DFT results

HSE06 run on YAl3N4 (space group Cm, No. 8), Co at the Y position, atomically ordered alloy (remark: less sure for a partly filled d or f shell; a charge may not be stable; the carriers may be the host's own; the host's gap may be too narrow; this method missed its lab check) finished: charge-state transition level (3+/+) referenced to the VBM = 0.28 eV, charge-state transition level (3+/+) under the CBM = 3.46 eV
harmonic transition-state theory on RPBE//rev-vdW-DF2 run on bond scission in SiF3* yielding SiF2* + F* on hexagonal MoSi2(10-11) terminated by Si atoms finished: lg(k_fwd/s⁻¹) at 200 °C = 11.2, lg(k_fwd/s⁻¹) at 300 °C = 11.4, lg(k_fwd/s⁻¹) at 400 °C = 11.5, lg(k_rev/s⁻¹) at 300 °C, site-normalised, unit coverages = 10.9
HSE06-D3(BJ)//r²SCAN+rVV10 with a ωB97M-V cluster correction run on otherwise H-passivated Si(110) surface, reaction SiCl3* + H* → SiCl2* + HCl(g) (elimination from an adsorbed fragment; the group's Cl leaves with the other site's H, and its Si atom bonds to that site) at two bonded surface atoms (Si-SiCl3 and Si-H), slab area 1.25 nm² per cell (remark: not checked against measurements) finished: barrier height ΔE‡ = 3.35 eV, E(TS) − E(adsorbed products) = 0.87 eV
ωB97X-D3(BJ) run on gaseous TiF4(NHMe2)⁺, doublet, in loosely held pieces, cation of: (dimethylamine)tetrafluorotitanium finished: zero-point energy = 2.753 eV
LDA on r²SCAN+rVV10 geometries run on free-standing Hf0.5Zr0.5O2 slab (parent phase: monoclinic P21/c, orientation: (-111), cation layers: 5), alternating Hf and Zr planes, 3 NH3 adsorbed per 44 Å² cell on each surface (remark: not checked against measurements) finished: E_surf (mean of both faces, relative to the crystal and free NH3 at 0 K) = -0.01 J/m^2, total energy referenced to the bulk monoclinic (P21/c) crystal and isolated NH3 molecules at T = 0 K = -2.4 meV per cation, mean NH3 uptake energy per molecule, relative to the adsorbate-free film (negative if downhill) = -1.235 eV
r²SCAN+rVV10 run on imidazole adsorbed on amorphous Si2N2O with 1.7 NH2, 3.4 OH and 3.4 NH per nm², undissociated, 0.85 molecules/nm² (remark: not checked against measurements; one small patch, and a learned potential made the glass; the surface is metastable, as it has a lower form) finished: energy of adsorption, negative when adsorption is favorable = -0.86 eV
rev-vdW-DF2//r²SCAN+rVV10 run on Si(001)-(2×1):H, neutral Ge atom on Si's site, periodic surface cell, 2.36 nm² (remark: r2SCAN+rVV10 missed its lab check) finished: ΔE_seg (L9 → L1, surface layer), <0 favourable = 0.08 eV, segregation energy to the 2nd atomic layer from the 9th (negative = energetically favored) = -0.03 eV, E_seg(9→3), inter-row site, negative = favourable = -0.04 eV, ΔE_seg (L9 → L3, sub-dimer-row site), <0 favourable = 0.02 eV, E_seg, 9th → 4th layer, between dimer rows (negative if favorable) = -0.04 eV, segregation energy from the ninth to the fourth atomic layer (under a dimer row), negative if favourable = 0.04 eV
transition-state theory on optB88-vdW//r²SCAN+rVV10 run on amorphous InGaZnO4 with 6.9 OH per nm², reaction O-H* + Ru(EtCp)2 → O-Ru(EtCp)* + EtCpH (Ru(EtCp)2 = bis(ethylcyclopentadienyl)ruthenium) at a full inhibitor layer of (dimethylamino)trimethylsilane (bound by SiMe3(NMe2) + H* → SiC3H9* + C2H7N; 3.4 per nm²), less one molecule per cell,, 1.16 nm² cell, gas at 10 Pa (remark: not checked against measurements; one patch of a glass that a learned potential made; the slab has a lower form; with estimated vibrations) finished: Arrhenius activation energy referenced to the adsorbed state at 250 °C = 4.00 eV, log10 of the rate constant from the adsorbed state in s⁻¹ at 250 °C = -25.8, log10 of the rate constant of the reverse reaction in s⁻¹ at 250 °C = 0.9, log10 of the reaction probability per impingement at T = 250 °C = -35.4
binary-encounter-Bethe (BEB) theory on Hartree-Fock orbitals with an ωB97M-V threshold run on gaseous Ru(NH2), name: amidoruthenium (remark: not checked against measurements; Hartree-Fock's electronic state may differ from DFT's) finished: kiz (Maxwellian, Te = 2 eV) = 9.2e-16 m³/s, kiz (Maxwellian, Te = 3 eV) = 4.9e-15 m³/s, kiz (Maxwellian, Te = 5 eV) = 2.2e-14 m³/s, kiz (Maxwellian, Te = 10 eV) = 8.7e-14 m³/s
ωB97M-V//ωB97X-D3(BJ) run on gas-phase dissociation Sn(OH)(dmamp) → Sn(dmamp) + OH, dmamp: 1-dimethylamino-2-methyl-2-propoxo (remark: not checked against measurements) finished: bond dissociation energy (BDE) at 0 K = 4.20 eV
HSE06 on r²SCAN geometries run on non-crystalline In-Ga oxide of metal composition In:Ga = 1:5, O atom (bonded to 1 In and 2 Ga; 2.46 Å from the defect) at an O vacancy holding two H (charge +2; as one H on metal and a hydroxyl; the missing O was bonded to 1 In and 3 Ga; nearest metals Ga at 1.9 Å, Ga at 2.2 Å, Ga at 2.3 Å, In at 2.5 Å and Ga at 3.6 Å) (remark: such values missed their lab check; a learned potential made the glass) finished: ¹⁷O C_Q = 5.31 MHz
r²SCAN on r²SCAN+rVV10 geometries run on bare, distorted (100) surface of cubic TaN, reacted hexafluorobutadiene (split into C4F2 (on N and Ta) and 4 × F (on Ta)), adsorbate coverage of 0.65 per nm² (remark: the thin slab distorts; the surface is metastable, as it has a lower form; other products may be lower) finished: post-adsorption work function φ = 4.61 eV
PBE0-D3(BJ)//ωB97X-D3(BJ) run on dissociative attachment of a free electron to an isolated AsI molecule to form As⁻ and I (remark: not checked against measurements) finished: thermodynamic threshold (T = 0 K) = 1.43 eV
HSE06-D3(BJ)//r²SCAN+rVV10 run on hydroxylated monoclinic HfO2(-111), with 2.3 terminal OH, 2.3 bridging OH and 2.3 H2O per nm², etch step *Hf + *OH + HBr(g) → *Hf-Br + H2O(g) (HBr turning OH into H2O), 1.31 nm² cell (remark: not checked against measurements; no saddle was found) finished: effective barrier including desorption, defined as the largest rise from any state to a later state = 1.07 eV
scalar-relativistic r²SCAN run on P–Tl pair (neutral atoms, isolated), spin-polarized (unrestricted), lowest state found finished: ⟨S²⟩ at 0.25 Å = 2.01, ⟨S²⟩ at 0.3 Å = 0.00, ⟨S²⟩ at 0.35 Å = 0.00, ⟨S²⟩ at 0.4 Å = 2.00, ⟨S²⟩ at 0.45 Å = 2.00, ⟨S²⟩ at 0.5 Å = 2.00
transition-state theory on HSE06-D3(BJ)//r²SCAN+rVV10 run on amorphous Al2O3 with 7.2 OH per nm², reaction Ru(tmm)(CO)3 → Ru(tmm)(CO)2* + CO (Ru(tmm)(CO)3 = tricarbonyl(trimethylenemethane)ruthenium) at a full inhibitor layer of aniline (bound by aniline + OH* → C6H6N* + H2O; 4.5 per nm²), 1.11 nm² cell, gas at 10 Pa (remark: not checked against measurements; a surface atom is drawn up, over an unknown barrier; from a constrained structure, not a true saddle; one patch of a glass that a learned potential made; the final products' energy is unknown; the slab has a lower form; with estimated vibrations) finished: log10 of the site-normalised net rate (s⁻¹) at 150 °C, parallel reactions not considered = -75.9, log10 of the site-normalised net rate (s⁻¹) at 250 °C, parallel reactions not considered = -61.5, log10 of the site-normalised net rate (s⁻¹) at 350 °C, parallel reactions not considered = -51.6